Computed values

compound; symmetry; system; functional; remark; result
cubic ordered In0.75Ga0.25P; P-43m; P antisite on the Ga site, defect formation energy minimized over growth conditions; r2SCAN with HSE06 band edges; -; "ΔE_f(q = +2) with the Fermi energy at the VBM 0.02 eV; ΔE_f(q = +1) with the Fermi energy at the VBM 0.94 eV; ΔE_f(q = 0) with the Fermi energy at the VBM 2.03 eV; ΔE_f(q = -1) with the Fermi energy at the VBM 3.71 eV; ΔE_f(q = -2) with the Fermi energy at the VBM 5.77 eV"
low quartz (silica); -; N–C complex (N_O–C_O); PBE0; C_O–N_O(-3) may not be converged; complex binding energy for C_O²⁻ + N_O⁻ -> (C_O-N_O)³⁻ (energy cost of separating the pair) -1.28 eV